Simulation summary

A15 Nb3Te, r2SCAN structure by LAK + Boltzmann transport with a constant relaxation time (remark: the same calculation in r2SCAN missed its lab check on Hall coefficients for a constant mean free path) => ordinary RH at 295 K (low-field limit, negative if electron-like) -3.85 ×10⁻¹⁰ m³/C
potarite (PdHg), r2SCAN structure by LAK + Boltzmann transport with a constant mean free path (remark: the same calculation in r2SCAN missed its lab check) => ordinary Hall coefficient R0 at 295 K in a weak field parallel to a (negative for electron-like carriers) -0.682 ×10⁻¹⁰ m³/C, weak-field ordinary Hall constant at 295 K for a c-axis field (positive if hole-like) 0.444 ×10⁻¹⁰ m³/C, ordinary ⟨RH⟩ (295 K, B → 0, orientation average) -0.307 ×10⁻¹⁰ m³/C
Cu3Au-type ZrIr3, r2SCAN structure by LAK + Boltzmann transport with a constant relaxation time (remark: the same calculation in r2SCAN missed its lab check on Hall coefficients for a constant mean free path) => ordinary RH at 295 K (low-field limit, negative if electron-like) 2.47 ×10⁻¹⁰ m³/C
MgAu2Ga (space group P6_3/mmc), r2SCAN structure by PBEsol + Boltzmann transport with a constant mean free path (remark: the same calculation in r2SCAN missed its lab check; so anisotropic that a polycrystal's value can lie far from the mean) => ordinary Hall coefficient R0 at 295 K in a weak field parallel to a (negative for electron-like carriers) 3.77 ×10⁻¹⁰ m³/C, weak-field ordinary Hall constant at 295 K for a c-axis field (positive if hole-like) 0.534 ×10⁻¹⁰ m³/C, ordinary ⟨RH⟩ (295 K, B → 0, orientation average) 2.69 ×10⁻¹⁰ m³/C
LuPdAl (space group P-62m), r2SCAN structure by HSE06 + Boltzmann transport with a constant relaxation time (remark: the same calculation in r2SCAN missed its lab check on Hall coefficients for a constant mean free path; so anisotropic that a polycrystal's value can lie far from the mean) => ordinary Hall coefficient R0 at 295 K in a weak field parallel to a (negative for electron-like carriers) 2.01 ×10⁻¹⁰ m³/C, weak-field ordinary Hall constant at 295 K for a c-axis field (positive if hole-like) 1.48 ×10⁻¹⁰ m³/C, ordinary ⟨RH⟩ (295 K, B → 0, orientation average) 1.83 ×10⁻¹⁰ m³/C
Nb4CoP (space group P4/mcc), r2SCAN structure by LAK + Boltzmann transport with a constant mean free path (remark: the same calculation in r2SCAN missed its lab check; the mean Hall coefficient's sign depends on the scattering that is assumed) => ordinary Hall coefficient R0 at 295 K in a weak field parallel to a (negative for electron-like carriers) -2.21 ×10⁻¹⁰ m³/C, weak-field ordinary Hall constant at 295 K for a c-axis field (positive if hole-like) 4.89 ×10⁻¹⁰ m³/C, ordinary ⟨RH⟩ (295 K, B → 0, orientation average) 0.156 ×10⁻¹⁰ m³/C
HfRuSi (space group Ima2), r2SCAN structure, axes c < a < b by LAK + Boltzmann transport with a constant mean free path (remark: the same calculation in r2SCAN missed its lab check; so anisotropic that a polycrystal's value can lie far from the mean) => ordinary Hall coefficient R0 at 295 K in a weak field parallel to a (negative for electron-like carriers) 14.0 ×10⁻¹⁰ m³/C, ordinary Hall effect (OHE) coefficient in a weak b-axis magnetic field at 295 K (negative for electrons) 4.83 ×10⁻¹⁰ m³/C, weak-field ordinary Hall constant at 295 K for a c-axis field (positive if hole-like) -3.25 ×10⁻¹⁰ m³/C, ordinary ⟨RH⟩ (295 K, B → 0, orientation average) 5.20 ×10⁻¹⁰ m³/C
BaNi2Al9 (space group P6/mmm), r2SCAN structure by PBEsol + Boltzmann transport with a constant relaxation time (remark: the same calculation in r2SCAN missed its lab check on Hall coefficients for a constant mean free path; a component's sign depends on the scattering that is assumed) => ordinary Hall coefficient R0 at 295 K in a weak field parallel to a (negative for electron-like carriers) 5.45 ×10⁻¹⁰ m³/C, weak-field ordinary Hall constant at 295 K for a c-axis field (positive if hole-like) 4.56 ×10⁻¹⁰ m³/C, ordinary ⟨RH⟩ (295 K, B → 0, orientation average) 5.15 ×10⁻¹⁰ m³/C
YAu3 (space group Pmmn), r2SCAN structure, axes a < c < b by r2SCAN + Boltzmann transport with a constant relaxation time (remark: this method missed its lab check on Hall coefficients for a constant mean free path; the mean Hall coefficient's sign depends on the scattering that is assumed) => ordinary Hall coefficient R0 at 295 K in a weak field parallel to a (negative for electron-like carriers) -3.08 ×10⁻¹⁰ m³/C, ordinary Hall effect (OHE) coefficient in a weak b-axis magnetic field at 295 K (negative for electrons) -2.99 ×10⁻¹⁰ m³/C, weak-field ordinary Hall constant at 295 K for a c-axis field (positive if hole-like) 1.19 ×10⁻¹⁰ m³/C, ordinary ⟨RH⟩ (295 K, B → 0, orientation average) -1.63 ×10⁻¹⁰ m³/C
TaNi2 (space group I4/mmm), r2SCAN structure by r2SCAN + Boltzmann transport with a constant mean free path (remark: this method missed its lab check; the lattice has imaginary phonons at 295 K in one or more functionals) => ordinary Hall coefficient R0 at 295 K in a weak field parallel to a (negative for electron-like carriers) 0.796 ×10⁻¹⁰ m³/C, weak-field ordinary Hall constant at 295 K for a c-axis field (positive if hole-like) 1.27 ×10⁻¹⁰ m³/C, ordinary ⟨RH⟩ (295 K, B → 0, orientation average) 0.954 ×10⁻¹⁰ m³/C
LaI2 (space group I4/mmm), r2SCAN structure by LAK + Boltzmann transport with a constant mean free path (remark: the same calculation in r2SCAN missed its lab check; without dispersion, so weakly bound layers or chains may lie too far apart; the mean Hall coefficient's sign depends on the scattering that is assumed; so anisotropic that a polycrystal's value can lie far from the mean; numerically unsure, as it hardly conducts in one direction) => ordinary Hall coefficient R0 at 295 K in a weak field parallel to a (negative for electron-like carriers) 3.88 ×10⁻¹⁰ m³/C, weak-field ordinary Hall constant at 295 K for a c-axis field (positive if hole-like) 6.23 ×10⁻¹⁰ m³/C, ordinary ⟨RH⟩ (295 K, B → 0, orientation average) 4.66 ×10⁻¹⁰ m³/C
Ba5Al5Pb (space group P-6m2), r2SCAN structure by HSE06 + Boltzmann transport with a constant relaxation time (remark: the same calculation in r2SCAN missed its lab check on Hall coefficients for a constant mean free path) => ordinary Hall coefficient R0 at 295 K in a weak field parallel to a (negative for electron-like carriers) 9.48 ×10⁻¹⁰ m³/C, weak-field ordinary Hall constant at 295 K for a c-axis field (positive if hole-like) -13.9 ×10⁻¹⁰ m³/C, ordinary ⟨RH⟩ (295 K, B → 0, orientation average) 1.69 ×10⁻¹⁰ m³/C
FeB-type HfSi (space group Pnma), r2SCAN structure, axes b < c < a by r2SCAN + Boltzmann transport with a constant mean free path (remark: this method missed its lab check) => ordinary Hall coefficient R0 at 295 K in a weak field parallel to a (negative for electron-like carriers) -7.70 ×10⁻¹⁰ m³/C, ordinary Hall effect (OHE) coefficient in a weak b-axis magnetic field at 295 K (negative for electrons) -21.6 ×10⁻¹⁰ m³/C, weak-field ordinary Hall constant at 295 K for a c-axis field (positive if hole-like) -2.15 ×10⁻¹⁰ m³/C, ordinary ⟨RH⟩ (295 K, B → 0, orientation average) -10.5 ×10⁻¹⁰ m³/C
B2 IrAl, r2SCAN structure by r2SCAN + Boltzmann transport with a constant relaxation time (remark: this method missed its lab check on Hall coefficients for a constant mean free path; the mean Hall coefficient's sign depends on the scattering that is assumed) => ordinary RH at 295 K (low-field limit, negative if electron-like) 0.379 ×10⁻¹⁰ m³/C
Hf2Pt3 (space group I4/mmm), r2SCAN structure by LAK + Boltzmann transport with a constant mean free path (remark: the same calculation in r2SCAN missed its lab check; the lattice has imaginary phonons at 295 K in one or more functionals; a component's sign depends on the scattering that is assumed) => ordinary Hall coefficient R0 at 295 K in a weak field parallel to a (negative for electron-like carriers) 1.34 ×10⁻¹⁰ m³/C, weak-field ordinary Hall constant at 295 K for a c-axis field (positive if hole-like) 0.107 ×10⁻¹⁰ m³/C, ordinary ⟨RH⟩ (295 K, B → 0, orientation average) 0.931 ×10⁻¹⁰ m³/C
Mo2Ni6P3 (space group Pmmn), r2SCAN structure, axes a < c < b by r2SCAN + Boltzmann transport with a constant mean free path (remark: this method missed its lab check) => ordinary Hall coefficient R0 at 295 K in a weak field parallel to a (negative for electron-like carriers) 4.69 ×10⁻¹⁰ m³/C, ordinary Hall effect (OHE) coefficient in a weak b-axis magnetic field at 295 K (negative for electrons) 7.78 ×10⁻¹⁰ m³/C, weak-field ordinary Hall constant at 295 K for a c-axis field (positive if hole-like) 3.90 ×10⁻¹⁰ m³/C, ordinary ⟨RH⟩ (295 K, B → 0, orientation average) 5.46 ×10⁻¹⁰ m³/C